First-principles data

| Formula | Space group | Case | Method | Result | experimental value |
|---|---|---|---|---|---|
| rocksalt strontium oxide | Fm-3m | - | AFQMC on cohesion (with the RPA's size correction) | AFQMC cohesive energy 5.22 eV atom⁻¹; ratio of the correlation contribution to the total cohesive energy 36 % | cohesive energy = 1002 kJ/mol (atomization energy of the solid, per formula unit) |
| NaCu2O2 | Pnma | - | r²SCAN | formation energy from the elements -1.0 eV atom⁻¹ | - |
| half-Heusler LiMgP | F-43m | - | the RPA on formation and cohesion (on r²SCAN's orbitals) | random-phase-approximation (RPA) formation energy -0.92 eV atom⁻¹; RPA cohesive energy 2.97 eV atom⁻¹ | - |
| barium tantalum oxide Ba₂TaO₄ | I4/mmm | - | PBEsol+DMFT at 600 K, paramagnetic | DMFT mass enhancement 1.24; γ per formula unit (DMFT) 7.2 mJ/(mol K²); equal-time local moment from DMFT 1.423 μB; DMFT persistent local moment 0.23 μB; DMFT bandgap E_g in the PM phase 0.0 eV | - |
| lanthanum scandium silicide LaScSi | I4/mmm | - | r²SCAN | shear modulus 43.1 GPa; Young's modulus 106 GPa | - |
| (10-11) C14 TiMn₂ surface | - | - | r²SCAN | γ_surf 2.4 J/m2 | - |
| copper nickel oxide Cu₂NiO₃ | Pmmn | - | r²SCAN+U | formation energy from the elements -0.9 eV atom⁻¹ | - |
| Ti-Ru-Be compound TiRu₃Be₈ | P3m1 | - | r²SCAN | formation energy from the elements -0.5 eV atom⁻¹ | - |
| lead zirconium titanium oxide Pb₃Zr₂TiO₉ | P3m1 | - | r²SCAN | crystal density 7.92 g/cc; energy above the convex hull of competing phases 34 meV per atom; cohesive energy 5.96 eV atom⁻¹ | - |
| Mn-Ni-Al compound MnNi₄Al₃ | R-3m | - | r²SCAN | crystal density 6.49 g/cc; energy above the convex hull of competing phases 10 meV per atom; cohesive energy 4.66 eV atom⁻¹; D(E_F) 0.55 per eV per atom | - |
| wurtzite-derived Mg2SbN3 | Cmc21 | ion: Mg, by: vacancy, directions: 1 | a learned potential (on structures that it relaxed and DFT didn't) | Mg vacancy migration barrier along the lowest-energy path (machine-learning potential) 1.01 eV | - |
| lithium niobium oxide LiNb₂O₅ | Cc | - | HSE06 | calculated direct band gap 0.99 eV; calculated electronic band gap E_g with SOC included 0.80 eV | - |